At the DFT-PBEsol level, As1 In6 P3 Sb2 [No. 156] shows a volume of 29 Å^3/atom. According to DFT-r2SCAN, Fe3AlInSi3 [P-1] (+1% biaxial strain in the (001) plane) has a volume of 13 Å^3/atom. According to DFT-PBEsol, Al2 Fe1 Mn1 Ni2 Ti2 [No. 115] has a volume of 12 Å^3/atom. According to DFT-r2SCAN, Ru7 Ti1 [No. 225] has a volume of 14 Å^3/atom. According to DFT-r2SCAN, HfTiSi4 [F222] (+1.2% biaxial strain in the (001) plane) has a volume of 15 Å^3/atom. At the PET-OMAD-S (machine-learned potential) level, Bi1 Ga1 Pt2 Zr2 [No. 122] (+2% biaxial strain parallel to (110)) shows a volume of 21 Å^3/atom. According to DFT-PBEsol, Cd2Hg3Te5 [I-4m2] has a volume of 34 Å^3/atom. According to HSEsol, Ru2 Y3 Zn4 [No. 12] (+2% biaxial strain parallel to (001)) has a volume of 19 Å^3/atom.